DFT results

free-standing (0001)-cut membrane of corundum-structured Al₂O₃ (R3̄c) comprising 7 cationic layers, Miller indices w.r.t. a = 4.8, b = 4.8, c = 13.0 Å, 2 by 2 supercell, clean, 1 La_Al per 78 Å², dopants in the middle of the film; r2SCAN+rVV10 (remark: not checked against measurements); solution energy (taking up hexagonal La2O3 and giving off corundum) 4.583 eV per La; magnitude of the dopant-induced change in the vacuum potential step across the slab 0.65 eV
hydroxylated α-cristobalite SiO₂(101) (4.9 OH/nm², single silanols), etch step (*NH)Si(CH3)3 + H2O(g) → *NH2 + Si(CH3)3(OH)(g) (H2O breaking the last Si-N back bond), 1.63 nm² surface cell; transition-state theory on RPBE//r2SCAN+rVV10 (remark: r2SCAN+rVV10 missed its lab check on barriers; a lower path may exist); log10(r/s⁻¹) for barrier crossing per vacant site from the gas at 1 Torr and 25 °C -19.2; log10(r/s⁻¹) for barrier crossing per vacant site from the gas at 1 Torr and 250 °C -10.7; log10(r/s⁻¹) for barrier crossing per vacant site from the gas at 1 Torr and 600 °C -6.1; log₁₀[k(25 °C)/s⁻¹] for reaction from the adsorbed complex -11.5
(001) face of bare monoclinic ZrO₂, ordered monolayer of the sulfonic acid C4H10O3S (R-SO3H → RSO3* + H*, R = butyl, H* on a surface anion), 2.48 × 10¹⁴ molecules/cm², 2 per cell; rev-vdW-DF2 (remark: includes a rearrangement of the surface); no. of gauche bonds in tails 0 per cell; mean number of surface anchoring bonds 2.5 per molecule; average O(molecule)–Zr(surface) bond distance 2.37 Å
interstitial H near Si₃N₄ on polar Al₀.₂₅Ga₀.₇₅N faces, z = 2.0 Å into the Al₀.₂₅Ga₀.₇₅N from interface 2, Al₀.₂₅Ga₀.₇₅N N face (0001̄) against Si₃N₄, coordination 1 N (q = +1) and 3 Al (q = -1); TASK (remark: one site in one model; one charge is only metastable; the same calculation in HSE06 missed its lab check); ε(+1/0) − E_VBM, Al₀.₂₅Ga₀.₇₅N 4.08 eV
reaction HF* → F* + H* on Si-terminated PtSi(011) (axes b < a < c) precovered with 5.7 F per nm², surface cell area 1.58 nm²; rev-vdW-DF2 (remark: this method missed its lab check on clean surfaces' barriers; the surface itself rearranges; the layer rearranges into a lower form than its reference; counts from the reactant's rearranged layer; the top may be too high, as its layer is in a higher form than the reactant's); Ea from the adsorbed reactant 1.16 eV
O vacancy near the interface of orthorhombic HfO₂(100) on amorphous SiO₂, 1.8 Å into the orthorhombic HfO2 from interface 1, total charge 0, reaction: the O vacancy + H2 → 2 H on its cations; r²SCAN (remark: one path at one site in one model; an end point may not be fully relaxed; the path dips below its end; not checked against measurements); relative energy of the final state (zero: separated neutral site and H₂ gas molecule) -1.13 eV
(CH₃)₂NNH₂* dissociation into CH₃N(CH₂)NH₂* + H* on the Rh(111) surface at an acac coverage of 1.9 nm⁻², 1.57 nm² cell, acac: acetylacetonate; harmonic transition-state theory on RPBE//rev-vdW-DF2 (remark: the barrier may be too high, as the path starts above the reactants' lowest state; may be too fast, as any rise to the separated fragments isn't counted); log10 of the forward rate coefficient in s⁻¹ at 200 °C 4.8; log10 of the forward rate coefficient in s⁻¹ at 300 °C 6.3; log10 of the forward rate coefficient in s⁻¹ at 400 °C 7.4
amorphous In-Ga-Zn oxide (In:Ga:Zn = 1:1:4), Zn atom (bonded to 4 O; 3.71 Å from the defect) at an O vacancy with one H 3.4 Å away (charge -1; as H on metal; the missing O was bonded to 1 Ga and 2 Zn; the metals nearest to the vacant site are Zn at 1.6 Å, Zn at 1.7 Å, Zn at 2.1 Å, Zn at 2.2 Å and Zn at 3.3 Å); HSE06 on r2SCAN geometries (remark: such values missed their lab check; a learned potential made the glass; it may ionize in a larger cell; metals trap two of the electrons, and in HSE06 such forms are almost never as stable as charge +1; includes a lasting rearrangement of the glass); nuclear quadrupole coupling constant C_Q of ⁶⁷Zn -23.5 MHz
bare amorphous Al2O3, surface Al atom (bonded to 5 O, and to F of the adsorbate; 0.9 Å below the adsorbate-free surface's top heavy atom) beside intact adsorbed WF6, coverage 0.90 per nm²; r2SCAN+rVV10 (remark: one small patch, and a learned potential made the glass; partly dissociated, with a bond stretched by over 18%; at best metastable, as a reacted form is lower); shortest Al–O bond length 1.79 Å; largest bond length d(Al–O) 1.96 Å; interatomic distance of the Al-F bond (substrate to adsorbate) 1.96 Å
(CH₃)₃CNH₂* → (CH₃)₃CNH* + H* on Mo(110) precovered with 10.7 F/nm², surface cell area 1.12 nm²; harmonic transition-state theory on rev-vdW-DF2 (remark: this method missed its lab check on clean surfaces' barriers; the layer has a lower arrangement that the search missed; the layer rearranges into a higher form than its reference, and a lower one may exist; any barrier to entering the layer is left out; may be too fast, as any rise to the separated fragments isn't counted); log10 of the reactive sticking probability at 300 °C, assuming no blocking by the layer -0.3
wet-etch step in which aqueous HF₂⁻ breaks the Ge-O bond of the GeO₂ cluster model Ge(OGeH₃)₂(OH)-OGeH₃, 3 additional explicit water molecules, 1 M etchant, associative mechanism; ωB97M-V/SMD//B3LYP-D4 (remark: this method missed its lab check; no saddle was found, so a constrained structure stands in for it); Gibbs energy ΔG of the Ge–O bond-breaking transition state TS3 at 25 °C referenced to infinitely separated reactants 29.7 kJ/mol
4H-silicon carbide, C–C defect pair (C_Si–Cᵢ), 4H polytype, charge -1, spin 1/2, on the quasi-cubic site of Si, about Cs symmetry, nucleus: C with 1 C at 1.58 Å and 3 Si at 1.84 to 1.94 Å, 2.4 Å from the atom with the most spin, mean of 2 alike; DD-PBE0 on HSE06 geometries; isotropic ¹³C hyperfine coupling constant 43.9 MHz; ¹³C anisotropic hyperfine parameter b (A∥ = a + 2b) 3.92 MHz; Voronoi spin population of the atom 0.040 electrons
diniobium nitride (Nb₂N) (space group P3̄1m, trigonal), vacancy-mediated vanadium diffusion, on the Nb sublattice, in a pair with one Nb vacancy; PBEsol on r2SCAN geometries (remark: the same calculation in r2SCAN missed its lab check); Ea for diffusion at constant cv 2.90 eV
Li/Al co-substituted ZnO in the layered hexagonal phase, kept flat, with cation-site fractions of 16.7% and 16.7%, respectively, no applied stress, one SQS realization with cell contents Zn₃₂Li₈Al₈O₄₈; LDA (remark: not checked against measurements); lattice parameter a 3.357 Å; unit-cell edge c 4.247 Å
amorphous 2:1:1 indium-gallium-zinc oxide, O atom (neighbours Ga at 1.98 Å (which has 5 O), In at 2.11 Å (5 O), In at 2.20 Å (6 O), In at 2.32 Å (6 O)), defect-free, melt-quenched sample 8, broadened by 1 eV, energy scale aligned to the experimental peak of ZnO; r2SCAN with half a core hole (remark: such values missed their lab check; a learned potential made the glass); oxygen K-edge XAS onset (0.25 Mb cross-section threshold) 531.72 eV; center of gravity of the O K-edge absorption from 528 to 548 eV 538.79 eV; energy of the 1st of 2 peaks in the oxygen K-edge X-ray absorption spectrum 533.6 eV; photon energy of O K-edge absorption peak 2 of 2 539.6 eV
amorphous 1:2:1 indium-gallium-zinc oxide, H atom (neighbours Ga at 1.58 Å (which has 3 O), Ga at 1.98 Å (4 O); nearest O at 2.35 and 2.54 Å) at an O vacancy with one H 2.4 Å away (charge -1; as H on metal; the missing O was bonded to 3 Ga; the metals nearest to the vacant site are Ga at 1.4 Å, Zn at 2.0 Å, Ga at 2.3 Å, Zn at 3.0 Å and Ga at 3.2 Å); LAK on r2SCAN geometries (remark: such values missed their lab check, which had only other elements; a learned potential made the glass; metals trap two of the electrons, and in HSE06 such forms are almost never as stable as charge +1); ²H QCC (C_Q) 0.074 MHz; quadrupolar asymmetry parameter ηQ 0.31
Ge4 S3 Se1 (space group P1̄, triclinic), vanadium on the Ge site, ordered alloy, Wyckoff site 2i with 3 S neighbors at an average distance of 2.44 Å, chemical potentials of the pure elements; r2SCAN+rVV10 with HSE06 band edges (remark: not checked against measurements); defect formation energy at mid-gap -1.10 eV; favoured charge state with the Fermi energy at the middle of the band gap 0.00 e
diffusion of the pair of substitutional Al and a vacancy on Si sites along the (112)[1-10] symmetric tilt grain boundary in C11b WSi2; PBEsol (remark: not checked against measurements); defect formation energy at the boundary minus that of the same defect in bulk WSi₂ -1.76 eV
bare Ru(10-10), etch step SF6(g) → 2 F (each on 2 Ru) + SF4 (on 1 Ru), where the SF4 is held only through its F, with no bond from its S to the surface (SF6 breaking its S-F bond), 0.92 nm² cell; rev-vdW-DF2//r2SCAN+rVV10 (remark: not checked against measurements; its electronic state is in doubt; r2SCAN+rVV10's magnetism here may be an artefact); activation barrier relative to the adsorbed state -0.08 eV; energy of the transition state relative to the isolated reactants -0.28 eV; barrier height for the reverse reaction 3.11 eV; max_(i<j) (Ej − Ei) along the reaction path 0.00 eV
clean Co(0001), Cl atom (in Cl3Si; bonded to Si, and to Co of the surface; one of 2 alike) of the adsorbed product of the step SiCl4 → SiCl3* + Cl*, at a coverage of 1.19/nm²; r2SCAN ΔSCF on r2SCAN+rVV10 geometries (remark: its lab check passed, but had no case like this; the product may have lower forms); Cl 2p3/2 BE (vs. EF, one-point calibration to experiment) 198.93 eV
reaction Ni(Me-amd)2* → Ni(CH3NC(CH3)NCH2)(Me-amd)* + H* on Ni/Si-terminated NiSi(111) precovered with 7.8 Ni per nm², 1.54 nm² cell, Me-amd: N,N'-dimethylacetamidinate; RPBE//rev-vdW-DF2 (remark: the surface itself rearranges); Ea from the adsorbed reactant 1.25 eV; Ea,app (from the gas-phase reactant) -1.10 eV; transition-state energy relative to that on the clean surface, both referenced to the gas phase -0.14 eV
wurtzite GaN (space group P63mc), Tc on Ga's site, charge +2, spin 1, about C3v symmetry, nucleus: N with 1 Tc at 1.90 Å and 3 Ga at 2.02 to 2.04 Å, 1.9 Å from the atom with the most spin, mean of 3 alike; PBEsol on HSE06 geometries; ¹⁴N Fermi contact hyperfine constant -1.00 MHz; ¹⁴N anisotropic hyperfine constant b (A∥ = a + 2b) -1.21 MHz; CQ(¹⁴N) 0.31 MHz; Voronoi spin population of the atom 0.089 electrons
hafnium oxide (HfO₂) (space group P4₂/nmc, tetragonal), decohesion between adjacent (100) planes, tetragonal polymorph, symmetric Hf+O termination, cut at an interlayer spacing of 1.79 Å; r2SCAN+rVV10 on r2SCAN geometries (remark: not checked against measurements); sum of the unrelaxed surface energies of the two cleavage faces (γ1 + γ2) 5.49 J/m²; maximum traction under rigid separation (estimated at the r2SCAN peak-traction opening) 38.1 GPa
interstitial H in non-crystalline In-Si oxide of metal ratio In:Si = 5:1, EF at the CBM, referenced to ½H₂; HISS (remark: a learned potential made the glass; not checked against measurements); σ(E_f) at the most stable site across samples, q = +1 0.20 eV; sample-to-sample standard deviation of the defect formation energy at the lowest-energy site (q = -1, only hydride configurations counted at q = -1) 0.36 eV